Computed values

GGA-PBE run on Ga2AlSb3 (space group P3m1) finished: electron effective mass = 0.02 m_0